First-principles data

trigonal NbTi2CN2 (space group P-3m1) was studied in DFT (r2SCAN), where its relative width of the superconducting gap distribution on the Fermi surface (r2SCAN functional) equals 113 %, its r2SCAN superconducting coherence length in the clean limit equals 45 nm, its London magnetic penetration depth of the defect-free crystal from r2SCAN equals 98 nm, its λep⟨(ħω)²⟩ with the r²SCAN functional equals 942 meV² and its logarithmic moment ω_log of the Eliashberg spectral function at the r2SCAN level equals 30.3 meV.
hexagonal Ta3Bi2S6 (space group P63/mcm) was studied in DFT (r2SCAN), where its relative width of the superconducting gap distribution on the Fermi surface (r2SCAN functional) equals 94 %, its r2SCAN superconducting coherence length in the clean limit equals 234 nm, its London magnetic penetration depth of the defect-free crystal from r2SCAN equals 98 nm, its λep⟨(ħω)²⟩ with the r²SCAN functional equals 209 meV² and its logarithmic average phonon frequency ω_log equals 14.3 meV.
Within DFT (r2SCAN), tetragonal Tc5W2Ge2 (space group I4mm) is found to have a relative width of the superconducting gap distribution on the Fermi surface (r2SCAN functional) of 110 %, a r2SCAN superconducting coherence length in the clean limit of 113 nm, a London magnetic penetration depth of the defect-free crystal from r2SCAN of 57 nm, a λep⟨(ħω)²⟩ with the r²SCAN functional of 227 meV² and a logarithmic moment ω_log of the Eliashberg spectral function at the r2SCAN level of 16.3 meV.
Within DFT (r2SCAN), tetragonal ordered Hf0.5Zr0.5N (space group I41/amd) is found to have a relative width of the superconducting gap distribution on the Fermi surface (r2SCAN functional) of 41 %, a r2SCAN superconducting coherence length in the clean limit of 58 nm, a clean-limit London penetration depth of 32 nm, a λep⟨(ħω)²⟩ with the r²SCAN functional of 1178 meV² and a logarithmic moment ω_log of the Eliashberg spectral function at the r2SCAN level of 26.2 meV.